Formula & Space group & System & Functional & Remark & Result \\
\hline
alpha-Al$_{2}$O$_{3}$ & R$\bar{3}$c, #167 & nearest-neighbor $\mathrm{Hf_{Al}}$–$\mathrm{Hf_{Al}}$ pair, charge -1, spin 1/2, about Ci symmetry, nucleus: O with 3 Al at 1.83 to 1.97 Å and 1 Hf at 2.07 Å, 2.07 Å from the atom with the most spin, mean of 2 alike & DD-PBE0 on HSE06 geometries & - & isotropic ¹⁷O hyperfine coupling a -1.51 MHz; axial ¹⁷O hyperfine coupling b (A∥ = a + 2b) -3.12 MHz; quadrupole coupling eQVzz/h of ¹⁷O 2.66 MHz; net spin on the atom (in its Voronoi cell) 0.040 electrons \\
surface reaction CH$_{3}$CH$_{2}$I_ads → CH$_{2}$CH$_{2}$I_ads + H_ads on Ru(0001) with 9.8 × 10¹⁴ cm⁻² of preadsorbed O & - & lateral cell area: 1.02 nm² & harmonic transition-state theory on RPBE//rev-vdW-DF2 & the barrier may be too high, as the path starts above the reactants' lowest state; any barrier to entering the layer is left out & log10 of the reaction probability per collision from the gas (300 °C, if the layer doesn't block it) -17.7 \\
HfZrO$_{4}$ & Pc, #7 & nearest-neighbor $\mathrm{C_{O}}$–$\mathrm{Y_{Hf}}$ pair, polar orthorhombic, layer-by-layer Hf/Zr ordering on (001), defect charge -1, O site (nearest neighbors: 2 Hf at 2.12–2.24 Å, 2 Zr at 2.15–2.26 Å) & r²SCAN & such values missed their lab check, which had only other elements & initial-state Zr 3d binding-energy shift from the perfect crystal (one atom 2.6 Å from the defect's centre) -1.03 eV; initial-state Zr 3d binding-energy shift from the perfect crystal (one atom 2.9 Å from the defect's centre) -0.51 eV; initial-state Zr 3d binding-energy shift from the perfect crystal (one atom 5.0 Å from the defect's centre) 0.45 eV \\
zinc-blende GaAs & F-43m & Mg on Ga's site next to interstitial H, net spin 1 μB at charge -1 and 0 μB at charge -2, in a metastable form at charge -1 & HSE06 & one charge is never the lowest (negative U); the pair isn't bound at some charges; depends on the cell's size; such energies were too low in their lab check & vertical emission energy if radiative (electron capture at charge -1) 0.89 eV; vertical photoionization energy (hole release from charge -1) 0.46 eV \\
bare Ir(111) surface & - & ordered monolayer of the thiol C7H8S (R-SH → RS* + ½ H2, R = benzyl), coverage 5.24 molecules nm⁻², 2 per surface cell & rev-vdW-DF2 & - & mean number of bonds to the surface 2.5 per molecule; mean bond length from the molecule's S to the surface's Ir 2.48 Å \\
wurtzite AlN & P63mc & S on N's site next to a vacancy of Al, in its lowest form at each charge & HSE06 & not checked against measurements & transition level above valence band (0/-1) 2.05 eV; pressure coefficient of the transition level's height above the valence band (0/-1) 2 meV/GPa; pressure coefficient of the transition level's depth below the conduction band (0/-1) 42 meV/GPa \\
(2×1)-reconstructed Ge(100) surface with each dimer capped by one SH and one H and all SH on the same side of the row & - & band of the symmetric N-C stretch of CH3 bonded to N (3 modes per cell) at the reacting site after the step S-H* + Hf(NMe2)4 → S-Hf(NMe2)3* + HNMe2, A$_{cell}$ = 1.3 nm² & rev-vdW-DF2 & the product may have lower forms & mean length of the stretching bonds 1.454 Å \\
bond scission in CH$_{3}$CH$_{2}$CH$_{2}$CH$_{3}$* yielding CH$_{3}$CH$_{2}$CH$_{2}$CH$_{2}$* + H* on Si-terminated TiSi(210) (axes chosen so that b < c < a) & - & - & rev-vdW-DF2 & this method missed its lab check & activation barrier from the adsorbed reactant 1.13 eV; energy of the transition state relative to the gas-phase reactant 0.64 eV \\
elementary step HN(CH$_{3}$)$_{2}$* → N(CH$_{3}$)$_{2}$* + H* on the Al/Cu-terminated θ-CuAl$_{2}$(101) surface & - & - & r²SCAN+rVV10//rev-vdW-DF2 & not checked against measurements & reaction energy (each species adsorbed separately) -0.32 eV \\
amorphous Ga-Zn-O with Ga:Zn = 5:1 & - & O atom (neighbours Ga at 1.84 Å (which has 4 O), Ga at 1.98 Å (4 O), Ga at 2.12 Å (5 O), Ga at 2.25 Å (5 O); 2.4 Å from the defect) at an O vacancy holding two H (charge 0; as two H on metals; the missing O was bonded to 3 Ga; nearest metals Ga at 1.7 Å, Ga at 1.9 Å, Ga at 2.1 Å, Zn at 2.9 Å and Ga at 3.0 Å) & HSE06 on r²SCAN geometries & such values missed their lab check; a learned potential made the glass & quadrupole coupling C_Q of ¹⁷O -4.11 MHz; field-gradient asymmetry η 0.53 \\
monoclinic ZrO$_{2}$ & P2$_{1}$/c, #14 & nearest-neighbor $\mathrm{C_{O}}$–$\mathrm{Y_{Zr}}$ pair, charge 0, spin 1/2, on the O site with 3 Zr at a mean 2.09 Å, about C1 symmetry, nucleus: Zr with 7 O at 2.07 to 2.26 Å, 3.12 Å from the atom with the most spin & PBEsol on HSE06 geometries & the isotropic part lacks core polarization & axial ⁹¹Zr hyperfine coupling b (A∥ = a + 2b) -1.19 MHz \\
Mo(110), with half a layer of O in threefold hollows (2×1) & - & W atom (bonded to 5 Cl, and to O of the surface) of intact adsorbed WCl5, coverage 0.89 per nm² & RPBE ΔSCF on r²SCAN+rVV10 geometries & not checked against measurements; partly dissociated, with a bond stretched by over 18%; at best metastable, as a reacted form is lower; about the mean of a spin-split line; may include a change of magnetic state; less sure for a transition metal in a compound & core-level W 4f7/2 binding-energy shift (relative to W bonded to 6 F in gaseous WF6, after adding the adsorbate-free surface's work function) -7.85 eV \\